DFT results

Task: estimate the DFT-r2SCAN result for the (100) Hf5O2 surface (space group C2/c, #15).
Answer: surface energy 2.1 J/m²

Task: estimate the DFT-r2SCAN result for the (0001) Al2Ga4O9 surface (space group P-3c1, #165).
Answer: surface energy 1.2 J/m²

Q: What does r2SCAN+rVV10 give for the (10-11) surface plane of copper barium tin sulfide (BaCu2SnS4) (space group P3121, #152) (remark: may be polar)?
A: The surface energy is 0.7 J/m².

Task: estimate the DFT-r2SCAN result for the (11-22) surface of Nb2FeCo3 (space group P63/mmc).
Answer: surface energy 2.6 J/m²

Q: What does r2SCAN+rVV10 give for the (010) wurtzite-stannite HgCu2SiS4 surface?
A: The surface energy is 0.4 J/m².

Task: estimate the DFT-r2SCAN result for the (10-11) Mo15S19 surface (space group P63/m, #176).
Answer: surface energy 0.5 J/m²

Q: What does DFT-r2SCAN give for the (01-12) surface of HfMnSb2 (space group P-3m1)?
A: The surface energy is 0.8 J/m².

Q: What does DFT-r2SCAN give for the (01-15) surface of Hf4N3 (space group R-3m)?
A: The surface energy is 1.9 J/m².